Calculated properties

r²SCAN predicts that one extra P atom in Si2 Zr1 (#63) (in a Si site, the original Si pushed off it) (remark: not checked against measurements; a host atom left its site as it relaxed) has a relative formation energy of P (most stable site = 0) under extreme Zr-rich conditions, at which a native defect forms at no energy cost of 3.85 eV, a relative formation energy of P (most stable site = 0) under extreme Si-rich conditions, at which a native defect forms at no energy cost of 2.28 eV and a formation energy relative to the most stable P site, at the midpoint of the chemical potential range of 3.06 eV.